Simulation summary

## GaCsSe$_3$ (P2$_1$/c), (010) surface, 6.4 Å slab
LDA results
ionisation energy: 4.53 eV

## ordered Mg$_{0.75}$Zn$_{0.25}$O (Pm$\bar{3}$m)
r²SCAN results
calculated band gap E$_g$: 3.04 eV

## NiPtGeSi (P2$_1$/m), (010) surface, 7.1 Å slab
PBE results
average nearest-neighbor distance: 2.322 Å
separation of the film's two opposite outermost atomic planes: 5.578 Å
minimum atomic pair distance r$_{min}$: 2.251 Å

## Zr$_3$CN$_2$ (I4/mmm)
PET-OMat-S (machine-learned potential) results
remark: without LO-TO splitting
highest optical phonon frequency at Γ: 541 cm^-1

## L12 Ni$_3$Cu, (111) surface, 6.0 Å slab
PBEsol results
average nearest-neighbor distance: 2.436 Å
separation of the film's two opposite outermost atomic planes: 4.111 Å
minimum atomic pair distance r$_{min}$: 2.430 Å

## LiO4I (I41/a), sheet, 5 layers
PBE+D3(BJ) results
average nearest-neighbor distance: 1.840 Å
thickness between the outermost atoms: 14.35 Å
mean interlayer distance: 3.050 Å

## SnGeSb$_2$Te$_5$ (Cm), Br at the Te position (site 2 of 5), substitution level 1/20
PET-OMat-S (machine-learned potential) results
substitution energy: -0.88 eV

## AlCdCuMn (P4mm), (110) surface, 8.0 Å slab
WC results
remark: doubtful: it includes the strain energy of another functional's geometry
surface energy γ: 1.45 J/m^2

## NiAs-type CuSn, (10$\bar{1}$0) surface, 3.6 Å slab
r²SCAN results
average DOS within approximately ±0.2 eV of the Fermi level: 0.481 states/eV per atom

## Cu$_2$AuAsS$_4$ (P$\bar{4}$2m), Mg at the Au position, substitution level 1/4
PBE results
cell parameter a: 5.488 Å
length of lattice vector c: 5.381 Å
average distance from the impurity site to the 4 nearest atoms: 2.437 Å
relative change in volume per atom: 0.344 %

## In$_4$CuAg (I422), (100) surface, 6.9 Å slab
vdW-DF2 results
average DOS within approximately ±0.2 eV of the Fermi level: 0.429 states/eV per atom

## ZrTiN2 (R-3m), (10-10) surface, 3.6 Å film
PBE results
surface energy γ: 2.49 J/m^2

## rutile-type ZrO2 (P42/mnm), (001) surface, 8.1 Å film
HSE06@PBE results
CBM depth below vacuum: 1.42 eV
observed: ZrO2 (phase not stated): electron affinity = 2.4 eV

## FeMn (P4/mmm), (110) surface, 10.3 Å slab
MACE-MPA-0 (machine-learned potential) results
surface energy γ: 2.82 J/m^2

## TiSSe (P6$_3$mc), nanosheet, layer count 4
optB88-vdW results
calculated band gap E$_g$: 0.00 eV

## M'-YTaO4 (P2/c), (010) surface, 16.6 Å film
LDA results
ionisation energy: 7.68 eV

## ordered In$_{0.5}$Ga$_{1.5}$BP$_3$ (P3m1), neutral P vacancy (site 5 of 6), relative to the pure elements, supercell of 36 atoms
PBEsol results
ΔE$_f$: 2.78 eV

## In2Ga3AlN6 (P3m1), neutral Ga vacancy (site 1 of 3), 36-atom cell, from the pure elements
PET-OMat-S (machine-learned potential) results
ΔE$_f$: 6.93 eV

## ordered Mg$_{0.5}$Cd$_{0.5}$Te (P$\bar{4}$m2), Sb at the Te position, substitution level 1/16
SevenNet-0 (machine-learned potential) results
substitution energy: 0.98 eV

## wurtzite gallium phosphide (P6$_3$mc), (11$\bar{2}$0) surface, 5.8 Å slab
PBEsol results
ionisation energy: 5.70 eV
observed: GaP (F-43m): ionisation energy = 6 eV (approximate)

## Nb (Im-3m), (110) surface, 11.7 Å film
PBEsol results
average DOS within approximately ±0.2 eV of the Fermi level: 1.437 states/eV per atom

## cesium lead bromide (CsPbBr$_3$) (Pnma), (010) surface, 9.0 Å slab
MACE-MPA-0 (machine-learned potential) results
surface energy γ: 0.14 J/m^2

## YSc2InN4 (I-4m2), neutral Sc vacancy (site 1 of 2), under -0.75% of biaxial strain in the (001) plane, 40-atom cell
HSE06 results
calculated widest DOS gap near the Fermi level E$_F$: 1.472 eV
calculated gap between the highest occupied and lowest unoccupied levels: 0.000 eV

## ordered Mg$_{0.6}$Zn$_{0.4}$O (Immm), (010) surface, 8.6 Å slab
PBE results
average nearest-neighbor distance: 2.122 Å
separation of the film's two opposite outermost atomic planes: 6.514 Å
minimum atomic pair distance r$_{min}$: 2.093 Å

## ordered Sn$_{0.5}$Si$_{0.5}$O$_2$ (P$\bar{4}$2$_1$m)
HSE06@PBE results
calculated minimum vertical band gap: 3.584 eV

## Co$_4$FeMn$_3$B$_4$ (Amm2)
PBEsol results
ρ$_{calc}$: 8.109 g/cm^3
average nearest-neighbor distance: 2.103 Å
cell parameter a: 4.115 Å
b-axis lattice constant: 7.154 Å
length of lattice vector c: 6.951 Å
average distance d$_{avg}$ from Fe to the 15 nearest atoms: 2.448 Å

## Ag2CuSn (Pmm2), Au substituting for Ag (site 1 of 3), 12.5% Au
PBE results
average DOS within approximately ±0.4 eV of the Fermi level: 0.266 states/eV per atom

## Ga4P2AsSb (P3m1), Se substituting for Sb, 1 in 4
PBE+D3 results
calculated gap between the highest occupied and lowest unoccupied levels: 0.000 eV

## Ba2ZrHfO6 (P4/mmm), neutral Zr-on-Ba antisite, 30-atom cell, from the pure elements
MACE-MPA-0+D3(BJ) (machine-learned potential) results
ΔE$_f$: 2.86 eV

## 2H-tungsten disulfide, neutral W vacancy, W-rich chemical potentials, 24 atoms per supercell, biaxial ε$_∥$ = +2.4% in (0001)
LDA results
remark: doubtful: it includes the strain energy of another functional's geometry
ΔE$_f$: 6.47 eV

## CrMo$_3$N$_4$ (P$\bar{6}$m2)
PBE results
remark: doubtful
elastic stiffness constant C$_{33}$: 763.7 GPa
elastic stiffness constant C$_{44}$: 198.7 GPa
Poisson's ratio ν$_H$ in the Hill approximation: 0.251
longitudinal sound velocity v$_l$ (polycrystalline): 8.522 km s⁻¹
transverse sound velocity v$_t$ of the polycrystalline aggregate: 4.915 km s⁻¹
Debye temperature from elastic constants: 764.3 K

## In$_2$ScN$_3$ (Cmc2$_1$), (100) surface, 16.0 Å slab
r²SCAN results
ionisation energy: 5.59 eV